Calculated properties

Crystal; Functional; Remark; Base-10 logarithm of an upper limit to the limiting high-pressure rate constant k∞ in cm³ molecule⁻¹ s⁻¹ at 100 °C; Base-10 logarithm of an upper limit to the limiting high-pressure rate constant k∞ in cm³ molecule⁻¹ s⁻¹ at 200 °C; Base-10 logarithm of an upper limit to the limiting high-pressure rate constant k∞ in cm³ molecule⁻¹ s⁻¹ at 300 °C; Base-10 logarithm of an upper limit to the limiting high-pressure rate constant k∞ in cm³ molecule⁻¹ s⁻¹ at 400 °C
the gas-phase ligand exchange Ti(CH3)2F2 + Al(CH3)3 → Ti(CH3)3F + Al(CH3)2F; collision-limit rate theory on ωB97M-V//ωB97X-D3(BJ); "not checked against measurements; no saddle was found, and the real rate may be far lower"; -11.5; -10.9; -10.5; -10.2